DFT results

r2SCAN meta-GGA run on NbO-type tungsten mononitride finished: SC gap = 0.37 meV, relative width of the superconducting gap distribution = 76 %, London penetration depth λL = 45 nm, coherence length in the superconducting state = 260 nm, γ (with electron-phonon mass enhancement) = 1.9 mJ/(K² mol of formula units), D(EF) including both spins = 0.26 per eV per atom
r2SCAN meta-GGA run on hexagonal Ba1 Ga2 Ge2 Sr1 (P6_3/mmc, no. 194) finished: SC gap = 1.1 meV, relative width of the superconducting gap distribution = 37 %, London penetration depth λL = 90 nm, coherence length in the superconducting state = 46 nm, γ (with electron-phonon mass enhancement) = 11 mJ/(K² mol of formula units), D(EF) including both spins = 0.38 per eV per atom
PBEsol + SOC run on beta-ditantalum nitride finished: SC gap = 0.039 meV, London penetration depth λL = 60 nm, coherence length in the superconducting state = 1900 nm, γ (with electron-phonon mass enhancement) = 3.2 mJ/(K² mol of formula units), D(EF) including both spins = 0.33 per eV per atom, Drude plasma energy = 3.9 eV
r2SCAN meta-GGA run on tetragonal Ag1 Mg2 Sc2 (I4/mmm, no. 139) finished: SC gap = 0.018 meV, London penetration depth λL = 57 nm, coherence length in the superconducting state = 3900 nm, γ (with electron-phonon mass enhancement) = 11 mJ/(K² mol of formula units), D(EF) including both spins = 0.64 per eV per atom, Drude plasma energy = 4.1 eV
PBEsol + SOC run on Bi2InSe4 (R-3m) finished: SC gap = 3.6 meV, relative width of the superconducting gap distribution = 20 %, London penetration depth λL = 110 nm, coherence length in the superconducting state = 6.2 nm, γ (with electron-phonon mass enhancement) = 47 mJ/(K² mol of formula units), D(EF) including both spins = 0.80 per eV per atom
PBEsol + SOC run on cubic Ru3 Ta1 (Pm-3m, no. 221) finished: SC gap = 0.85 meV, relative width of the superconducting gap distribution = 58 %, London penetration depth λL = 33 nm, coherence length in the superconducting state = 81 nm, γ (with electron-phonon mass enhancement) = 17 mJ/(K² mol of formula units), D(EF) including both spins = 1.02 per eV per atom
PBEsol + SOC run on NiAs-type platinum monobismuthide finished: SC gap = 0.12 meV, London penetration depth λL = 38 nm, coherence length in the superconducting state = 1000 nm, γ (with electron-phonon mass enhancement) = 3.4 mJ/(K² mol of formula units), D(EF) including both spins = 0.47 per eV per atom, Drude plasma energy = 6.4 eV
r2SCAN meta-GGA run on tetragonal Au4 Mg2 Y1 Zr1 (P4/mmm, no. 123) finished: SC gap = 0.26 meV, relative width of the superconducting gap distribution = 43 %, London penetration depth λL = 46 nm, coherence length in the superconducting state = 320 nm, γ (with electron-phonon mass enhancement) = 17 mJ/(K² mol of formula units), D(EF) including both spins = 0.52 per eV per atom